Experiment gives bulk CdBr2 (R-3m) a band gap of 4.5 eV.
Task: estimate the LDA result for a sheet of CdBr2 in P63mc (4 layers).
Answer: calculated Eg (direct) 2.743 eV

Q: What does rMS-RPBEl give for Al3 C4 Fe1 La4 N4 in I-42m (remark: doubtful: it includes the strain energy of another functional's geometry)?
A: The formation energy per atom is -0.40 eV per atom.

Task: estimate the r2SCAN result for gallium at the indium position (GaIn) (site 1 of 7) in As2 In7 Sb5 in P1 (substitution level 1/14).
Answer: unit-cell edge length a 4.524 Å, length of lattice vector b 10.12 Å, c-axis lattice parameter 11.09 Å, mean dopant–neighbour distance over the 4 closest atoms 2.671 Å and change in cell volume per atom -1.369 %

Q: What does r2SCAN+rVV10 give for Cd1 Co2 F6 (10-10) in P-31m (slab thickness = 17.9 Å)?
A: The highest spin moment of any atom is 2.699 μ_B.

Task: estimate the r2SCAN result for a neutral palladium monovacancy (VPd) (next to 6 Ni, 2 Pd and 4 Sn) in Ni3 Pd3 Sn2 in Pmmm (32 atoms/cell).
Answer: average outward breathing displacement of the defect's nearest neighbours -0.041 Å and maximum host-atom displacement 0.079 Å

Task: estimate the r2SCAN result for rubidium at the strontium position (RbSr) (6-fold site) in tristrontium silicate in P4/ncc (substitution level 1/12).
Answer: substitutional energy 4.65 eV

Q: What does PBEsol give for bromine at the oxygen position (BrO) (next to 2 Li and 1 Ta) in lithium tantalate in Cmcm (substitution level 1/18)?
A: The total magnetic moment per cell is 1 μ_B and the highest spin moment of any atom is 0.302 μ_B.

Task: estimate the PBEsol result for Fe4 Ge1 in I4/m.
Answer: lowest q = 0 optical phonon frequency ν_opt (minus sign if imaginary) 185.9 1/cm

Task: estimate the r2SCAN result for a neutral rubidium monovacancy (VRb) in Cu1 K4 O2 Rb1 Se1 in P4/mmm (36 atoms per supercell, pure elements as reference) (remark: doubtful: it includes the strain energy of another functional's geometry).
Answer: E_form 1.71 eV

Q: What does PBEsol give for magnesium at the aluminum position (MgAl) in ordered In0.5Al0.5As in P3m1 (substitution level 1/9)?
A: The substitutional energy is 0.31 eV.

Task: estimate the PBEsol result for Ge2 La1 Mn1 Nb1 in I-4m2.
Answer: net spin moment 0.40 Bohr magnetons per atom

Task: estimate the PET-OMat-S+D3(BJ) (machine-learned potential) result for As2 Hf2 Ir1 Rh1 in P-4m2.
Answer: atomic volume 18.4 Å³ per atom

Q: What does PBEsol+DMFT give for molybdenum at the niobium position (MoNb) in Fe1 Ge2 Nb1 in P4/nmm (substitution level 1/8)?
A: The largest local d moment surviving at long times in the paramagnet is 1.943 μ_B and the maximum equal-time d-shell moment is 2.399 μ_B.

Q: What does PET-MAD-S 1.6 (machine-learned potential) give for Ca3 Ga3 Pt1 Sn2 in P-62m?
A: The atomic volume is 22.8 Å³ per atom.

Task: estimate the r2SCAN+SOC result for a neutral yttrium monovacancy (VY) in Cu3 Ga4 Pd1 Y2 in P-4m2 (30 atoms per supercell, pure elements as reference) (remark: doubtful: it includes the strain energy of another functional's geometry).
Answer: E_form 4.11 eV

Task: estimate the r2SCAN result for a neutral vanadium monovacancy (v(V)) (site 3 of 3) in C2 Ge2 Ti1 V3 in P3m1 (32 atoms/cell).
Answer: average outward breathing displacement of the defect's nearest neighbours 0.064 Å and maximum host-atom displacement 0.102 Å